Computed values

| formula | symmetry | case | functional | calculated band gap [eV] |
|---|---|---|---|---|
| 2H-AuAlO2 | - | - | HSE12s | 1.91 |
| rhombohedral YInSTe | R3m, no. 160 | - | HSE06 | 1.49 |
| orthorhombic ordered Cs0.2K0.8Cl | Immm, no. 71 | - | HSE06 | 6.24 |
| orthorhombic Nb2CSi | Pmm2, no. 25 | - | WC | 0.00 |
| monoclinic TeSe2 | C2/m, no. 12 | -1.5% biaxial strain in the (100) plane | PBE0 | 1.71 |
| LuMoO4Cl | P-1 | - | PBEsol | 2.84 |
| orthorhombic Sr2Ag2AsPO8 | Amm2, no. 38 | +2% uniaxial strain along [010] | MGGAC | 2.29 |
| AuCoO2 | R-3m | - | HSE06 | 1.39 |
| orthorhombic Cu3TaS2Te2 | Cmm2, no. 35 | -3% uniaxial strain along [010] | HSE06 | 1.98 |
| orthorhombic La2SeO5 | Aem2, no. 39 | at 8 GPa | PBEsol | 2.89 |
| tetragonal Sc2Ga2AlAs5 | I-4m2, no. 119 | - | HSE06 | 1.49 |
| orthorhombic GaAl5As6 | C222, no. 21 | - | r2SCAN | 1.81 |